Simulation summary

Formula & Case & Functional & Remark & Result \\
\hline
low-density amorphous InGaZnO$_4$ (5.53 g/cm³) & defect-free, melt-quenched sample 1 & LAK ΔSCF on r2SCAN geometries & such values missed their lab check; a learned potential made the glass & Δ[E$_B$(O 1s) − E$_B$(In 3d)] (mean binding energies, relative to crystalline In$_2$O$_3$) 0.02 eV; offset of the mean oxygen 1s minus gallium 2p binding-energy difference from the crystalline beta-Ga$_2$O$_3$ value -0.34 eV; Δ[E$_B$(O 1s) − E$_B$(Zn 2p)] (mean binding energies, relative to crystalline ZnO) -0.43 eV \\
Cl on O's site in amorphous Ga2O3 & at an O site originally bonded to Ga at 1.81 Å, Ga at 1.87 Å, Ga at 1.92 Å, Fermi level at the conduction band minimum, against ½Cl2 and ½O2 & hybrid DFT (HSE06) & a learned potential made the glass; not checked against measurements; one site in one model & E^f (q = +1) 4.77 eV; E^f (q = -1) 4.69 eV \\
amorphous In-Zn mixed oxide with a molar In-to-Zn ratio of 1:3 & In atom (bonded to 6 O and 1 H; to 6 O without the defect; 2.09 Å from the defect) at an O vacancy holding one H (charge -1; as H on metal; the missing O was bonded to 1 In and 3 Zn; nearest metals In at 1.4 Å, Zn at 1.8 Å, Zn at 2.1 Å, Zn at 2.7 Å and Zn at 3.3 Å) & HSE06 on r2SCAN geometries & such values missed their lab check, which had only other elements; a learned potential made the glass; it may ionize in a larger cell; metals trap two of the electrons, and in HSE06 such forms are almost never as stable as charge +1 & ¹¹⁵In quadrupolar coupling constant C_Q 117 MHz \\
gas-phase ion-pair formation e⁻ + SnMe3F → SnMe2F⁺ + CH3⁻ + e⁻ & - & CCSD(T)//ωB97X-D3(BJ) & not checked against measurements & thermodynamic threshold energy at 0 K 10.04 eV \\
gaseous COCl2 & name: carbonyl chloride & CCSD(T)//ωB97X-D3(BJ) & - & vertical ionization potential 11.90 eV; IE_ad 11.52 eV \\
TiN(100) (clean surface) & reaction [C4H3S]* + MoO2Cl2 → Cl* + [C4H3S]MoO2Cl* at a full inhibitor layer of thiophene (bound by thiophene → C4H3S* + ½ H2; 3.9 per nm²), 1.78 nm² periodic slab, gas held at 10 Pa & transition-state theory on rev-vdW-DF2//r2SCAN+rVV10 & not checked against measurements; its electronic state is in doubt; other bonds change too; the product can fall back, so it assumes a further step that takes 1 s; with estimated vibrations & lg(r$_{net}$ / s⁻¹) per site, competing pathways excluded, T = 250 °C 2.5; lg(r$_{net}$ / s⁻¹) per site, competing pathways excluded, T = 400 °C -1.2; lg(r$_{net}$ / s⁻¹) per site, competing pathways excluded, T = 550 °C -3.6 \\
wz-GaN with a cation-site Lu concentration of 16.7% & (0001) growth plane, -2% biaxial strain, disorder represented by a single quasi-random Ga$_{40}$Lu$_8$N$_{48}$ supercell & DFT (PBEsol) & not checked against measurements & thickness-extensional coupling factor squared, k_t² 1.7 % \\
a free-standing (111) film of 5 cation layers cut from non-polar orthorhombic (Pbcn) HfO2 & indexed on a 4.9 × 5.7 × 5.2 Å cell, with 1 HF taken up on each face per 48 Å² cell & r2SCAN on r2SCAN+rVV10 geometries & not checked against measurements & E$_{surf}$ (mean of both faces, relative to the crystal and free HF at 0 K) 0.62 J/m2; E$_{rel}$ w.r.t. monoclinic P21/c bulk and HF(g) at 0 K 278.2 meV per cation; relative energy of the parent bulk polymorph, referenced to bulk monoclinic P21/c 92.7 meV per cation; ΔE$_{ads}$ per HF vs. the bare slab (exothermic if negative) -2.614 eV \\
the gas-phase ligand exchange TiI4 + TiCl4 → TiClI3 + TiCl3I & - & transition-state theory with Eckart tunneling on ωB97M-V//ωB97X-D3(BJ) & not checked against measurements & log₁₀ of the second-order rate constant (cm³ molecule⁻¹ s⁻¹) in the infinite-pressure limit at 100 °C -17.6; log₁₀ of the second-order rate constant (cm³ molecule⁻¹ s⁻¹) in the infinite-pressure limit at 200 °C -17.0; log₁₀ of the second-order rate constant (cm³ molecule⁻¹ s⁻¹) in the infinite-pressure limit at 300 °C -16.7; log₁₀ of the second-order rate constant (cm³ molecule⁻¹ s⁻¹) in the infinite-pressure limit at 400 °C -16.4 \\
reaction Ru(NH$_2$)$_2$(g) + e⁻ → Ru(NH$_2$)(g) + NH$_2$⁻(g) & - & ωB97M-V//ωB97X-D3(BJ) & not checked against measurements; a ground state's spin is unsure & thermodynamic threshold energy at 0 K 2.42 eV \\
amorphous Al2O3 with 7.2 OH per nm² & O atom (bonded to H and C; donating an H bond to O) of intact adsorbed hexafluoroacetylacetone (enol), coverage 0.90 per nm² & PBEsol ΔSCF on r2SCAN+rVV10 geometries & not checked against measurements; one small patch, and a learned potential made the glass; the surface is metastable, as it has a lower form & core-level O 1s binding-energy shift (relative to O bonded to H and C in gaseous Hhfac) -1.64 eV \\
O vacancy decorated with 2 H atoms near the amorphous Al$_2$O$_3$/amorphous InGa$_3$Zn$_2$O$_8$ interface & 0.7 angstroms inside the Al$_2$O$_3$ (amorphous) from interface 1 & DFT (r2SCAN) & one site in one model; the passivant doesn't stay bonded at the defect; this method missed its lab check & oxygen-hydrogen bond length, charge state +4 0.970 Å; harmonic O–H stretching wavenumber in charge state +4 3618 1/cm; anharmonic O-H stretch LVM frequency, charge state +4 3399 1/cm; O-D stretch frequency in the harmonic approximation, charge state +4 2634 1/cm; anharmonic O-deuterium stretching vibrational frequency in the +4 charge state 2517 1/cm \\
α-quartz SiO2(10-10) with 7.6 vicinal silanols per nm² & band of the bend of OH bonded to Si (mixed with the motion of the slab's own bonds; 10 modes per cell), cell area 1.3 nm² & DFT (PBEsol) & such values missed their lab check in r2SCAN+rVV10 & intensity-weighted centroid of the harmonic frequencies 1054 1/cm \\
H/Ge(100)-(2×1) at 1 ML coverage (one H on each dimerized Ge) & band of the antisymmetric Hf-Cl stretch of Cl bonded to Hf (2 modes per cell) at the reacting site after the step Ge-H* + HfCl4 → Ge-HfCl3* + HCl, cell area 1.3 nm² & rev-vdW-DF2 & the product may have lower forms & mean internuclear distance r of the bonds taking part in the stretch 2.312 Å \\
amorphous 2:1:2 indium-gallium-zinc oxide & O atom (bonded to 2 In, 1 Ga and 1 Zn; 3.05 Å from the defect) at an O vacancy holding two H (charge 0; as two H on metals; the missing O was bonded to 3 In and 1 Ga; nearest metals Ga at 1.9 Å, In at 2.3 Å, In at 2.6 Å, In at 2.6 Å and Ga at 3.3 Å) & LAK on r2SCAN geometries & such values missed their lab check; a learned potential made the glass & nuclear quadrupole coupling constant C_Q of ¹⁷O -2.86 MHz \\
the gas-phase dissociative electron attachment e⁻ + AlCl2(NC4H8) → AlCl2 + NC4H8⁻ & ligand: pyrrolidino & CCSD(T)//ωB97X-D3(BJ) & not checked against measurements & thermodynamic threshold energy at 0 K 3.43 eV \\
Al2O3 on 4H-SiC(0001) & O atom (bonded to 3 Al at 1.74 to 1.84 Å; 4.1 Å into the amorphous Al2O3 from the interface at the C face (000-1) of 4H-SiC) in a stack & HSE06 ΔSCF & atoms' shifts narrowly missed their lab check; one small model of the interface & O 1s CLS vs. mean BE inside a-Al$_2$O$_3$ -0.55 eV \\
Si(111) with a monolayer of H (one on each outermost Si atom) & etch step (*Si)Si(OH)3 + HF(g) → *SiH + SiF(OH)3(g) (HF breaking the last Si-Si back bond), 1.15 nm² surface cell & HSE06-D3(BJ)//r2SCAN+rVV10 with a ωB97M-V cluster correction & r2SCAN+rVV10 missed its lab check on barriers & E$_a$ (from the adsorbed state) 1.76 eV; TS energy relative to isolated reactants 1.25 eV; activation energy of the reverse reaction starting from the adsorbed products 2.81 eV \\
F-adsorbed diamond(100) (θ = 2.0 F/nm², clean starting surface: 2×1, symmetric dimers) & reaction HF(g) → F(surface) + 1/2 H2(g), 1.01 nm² surface cell & rev-vdW-DF2//r2SCAN+rVV10 & r2SCAN+rVV10 missed its lab check on metals; r2SCAN+rVV10's magnetism here may be an artefact & avg. reaction energy, zero to current coverage -1.06 eV \\
gaseous Ti(NH2)2(NMe2)2 & name: diamidobis(dimethylamido)titanium & ωB97X-D3(BJ) & - & shortest central atom–ligand distance d(Ti–N) 1.875 Å; max. central atom-ligand distance d(Ti-N) 1.906 Å; θ$_{min}$(N–Ti–N) 107 degrees; maximum N-Ti-N angle 113 degrees \\
gaseous SiMe2(SiH3)⁺ & singlet, cation of: dimethyl(silyl)silicon & ωB97X-D3(BJ) & - & vibrational zero-point energy 2.671 eV \\
one K atom on free-standing monolayer 1T-PtSe2 with two Se vacancies, one in each face and as close as they can be & - & r2SCAN+rVV10 & this method missed its lab check & adsorption energy at the most stable site, relative to the isolated atom (positive = bound) 3.19 eV; ΔE$_{TS}$ for atom permeation, referenced to the gas-phase atom -0.64 eV; energy relative to bulk K at its deepest site -2.27 eV; ΔE$_{TS}$ for passing through the sheet (ref. bulk K) 0.28 eV; ΔE at the most stable site, relative to an adatom on the defect-free sheet -1.15 eV; transition-state energy for passing through the sheet, relative to an adatom on the pristine sheet 1.39 eV \\
In2O3 (Ia-3) with Hf on 3.12% of the In sites (9.5×10²⁰ cm⁻³) & periodic array of neutral dopants, site beside 6 O, at the undoped r2SCAN lattice, site symmetry 2, no spin-orbit coupling & DFT (r2SCAN) & not checked against measurements; another form is close in energy, and other methods may prefer it & impurity potential seen by electrons 1.21 eV from E$_C$ at a crystal momentum transfer of 0.62 Å⁻¹ (rms matrix element × V$_{cell}$) 32 eV Å³ \\
free pair of neutral helium and molybdenum atoms & most stable electronic state found within the spin-unrestricted approach & scalar-relativistic r2SCAN & - & net unpaired electron count at an internuclear distance of 2.2 Å 6; net unpaired electron count at an internuclear distance of 2.4 Å 6; net unpaired electron count at an internuclear distance of 2.6 Å 6; net unpaired electron count at an internuclear distance of 2.8 Å 6; net unpaired electron count at an internuclear distance of 3 Å 6 \\